the reaction TiCpCl3* + H* → TiCl3* + CpH* on Al-terminated Al3Ti(110)
functional: harmonic transition-state theory on optB88-vdW//rev-vdW-DF2
remark: the same calculation in rev-vdW-DF2 missed its lab check on barriers; the path may rise further; a lower minimum lies just before the saddle; only an estimate, as no saddle converged
log10(k_f/s⁻¹) at 200 °C, per site at unit coverages: 11.8
log10(k_f/s⁻¹) at 300 °C, per site at unit coverages: 11.8
log10(k_f/s⁻¹) at 400 °C, per site at unit coverages: 11.8

CH3CHCHCH2(a) → CH2CHCHCH2(a) + H(a) on the Rh(211) facet
functional: harmonic transition-state theory on RPBE//rev-vdW-DF2
log10 k_f(200 °C) in s⁻¹: 10.1
log10 k_f(300 °C) in s⁻¹: 10.5
log10 k_f(400 °C) in s⁻¹: 10.8
base-10 logarithm of the per-site reverse rate constant in s⁻¹ at 300 °C and unit coverages: 7.9

the reaction CFO* → CF* + O* on Cu(111)
functional: harmonic transition-state theory on r2SCAN+rVV10//rev-vdW-DF2
remark: the same calculation in rev-vdW-DF2 missed its lab check on barriers
log10 k_f(200 °C) in s⁻¹: -9.5
log10 k_f(300 °C) in s⁻¹: -5.7
log10 k_f(400 °C) in s⁻¹: -3.1
base-10 logarithm of the per-site reverse rate constant in s⁻¹ at 300 °C and unit coverages: 5.1

reaction iPr-amd* → CH3CH(CH3)NCCH3* + CH3CH(CH3)N* on Ni/Si-terminated NiSi(111), iPr-amd: N,N'-diisopropylacetamidinate
functional: harmonic transition-state theory on r2SCAN+rVV10//rev-vdW-DF2
remark: the same calculation in rev-vdW-DF2 missed its lab check on barriers
log10 k_f(200 °C) in s⁻¹: 8.0
log10 k_f(300 °C) in s⁻¹: 8.9
log10 k_f(400 °C) in s⁻¹: 9.6
base-10 logarithm of the per-site reverse rate constant in s⁻¹ at 300 °C and unit coverages: 1.0

CH2OH* → HCHO* + H* step on the Si-terminated RhSi(011) slab (MnP prototype, axes b < a < c)
functional: harmonic transition-state theory on optB88-vdW//rev-vdW-DF2
remark: the same calculation in rev-vdW-DF2 missed its lab check on barriers
log10 k_f(200 °C) in s⁻¹: 5.8
log10 k_f(300 °C) in s⁻¹: 6.8
log10 k_f(400 °C) in s⁻¹: 7.6
base-10 logarithm of the per-site reverse rate constant in s⁻¹ at 300 °C and unit coverages: 3.0

dissociation of adsorbed OSiO into adsorbed SiO and O on the Al/Sc-terminated Al3Sc(111) surface
functional: harmonic transition-state theory on optB88-vdW//rev-vdW-DF2
remark: the same calculation in rev-vdW-DF2 missed its lab check on barriers
log10 k_f(200 °C) in s⁻¹: 10.6
log10 k_f(300 °C) in s⁻¹: 10.9
log10 k_f(400 °C) in s⁻¹: 11.1
base-10 logarithm of the per-site reverse rate constant in s⁻¹ at 300 °C and unit coverages: 8.8

bond scission in adsorbed C2H6 to give 2 CH3* on Ni(111)
functional: harmonic transition-state theory on r2SCAN+rVV10//rev-vdW-DF2
remark: the same calculation in rev-vdW-DF2 missed its lab check on barriers
log10 k_f(200 °C) in s⁻¹: -11.3
log10 k_f(300 °C) in s⁻¹: -7.3
log10 k_f(400 °C) in s⁻¹: -4.6
base-10 logarithm of the per-site reverse rate constant in s⁻¹ at 300 °C and unit coverages: -7.8
log10 of the reaction probability per gas-surface collision at 300 °C: -18.8

HCHO* → CH2* + O* on Si-terminated CoSi2(111) with 16.1 Si/nm² preadsorbed, A = 1.12 nm²
functional: harmonic transition-state theory on r2SCAN+rVV10//rev-vdW-DF2
remark: the same calculation in rev-vdW-DF2 missed its lab check on clean surfaces' barriers
log10 k_f(200 °C) in s⁻¹: 0.8
log10 k_f(300 °C) in s⁻¹: 3.1
log10 k_f(400 °C) in s⁻¹: 4.7
base-10 logarithm of the per-site reverse rate constant in s⁻¹ at 300 °C and unit coverages: 5.0
log10 of the reaction probability per gas-surface collision at 300 °C: -0.1

the reaction TiCp(NH)* → TiCpN* + H* on N/Ti-terminated TiN(100)
functional: harmonic transition-state theory on RPBE//rev-vdW-DF2
remark: the barrier may be too low, as DFT didn't follow the whole path
log10 k_f(200 °C) in s⁻¹: 1.0
log10 k_f(300 °C) in s⁻¹: 3.0
log10 k_f(400 °C) in s⁻¹: 4.4
base-10 logarithm of the per-site reverse rate constant in s⁻¹ at 300 °C and unit coverages: 10.8

surface reaction Al(CH3CH(CH2)CH3)(Me-amd)(ads) → Al(Me-amd)(ads) + CH3CH(CH2)CH3(ads) on CoAl(110) (Al/Co termination), Me-amd: N,N'-dimethylacetamidinate
functional: harmonic transition-state theory on optB88-vdW//rev-vdW-DF2
remark: the same calculation in rev-vdW-DF2 missed its lab check on barriers
log10 k_f(200 °C) in s⁻¹: 10.6
log10 k_f(300 °C) in s⁻¹: 11.2
log10 k_f(400 °C) in s⁻¹: 11.7
base-10 logarithm of the per-site reverse rate constant in s⁻¹ at 300 °C and unit coverages: 8.9

H transfer from adsorbed SiH3OC(CH3)(CHC(CH3)(O)) to the Si-terminated PtSi(011) surface (lattice constants b < a < c) to give SiH2OC(CH3)(CHC(CH3)(O))* and H*
functional: harmonic transition-state theory on r2SCAN+rVV10//rev-vdW-DF2
remark: the same calculation in rev-vdW-DF2 missed its lab check on barriers; a lower, chelated state may have been missed
log10 k_f(200 °C) in s⁻¹: 9.0
log10 k_f(300 °C) in s⁻¹: 9.5
log10 k_f(400 °C) in s⁻¹: 9.9

decomposition of adsorbed CCHC(CC)CHCHCC to adsorbed CCHCCHCHCC and adsorbed C2 on the Ru(0001) surface
functional: harmonic transition-state theory on rev-vdW-DF2
remark: this method missed its lab check on barriers
log10 k_f(200 °C) in s⁻¹: -0.2
log10 k_f(300 °C) in s⁻¹: 2.2
log10 k_f(400 °C) in s⁻¹: 3.8
base-10 logarithm of the per-site reverse rate constant in s⁻¹ at 300 °C and unit coverages: 2.8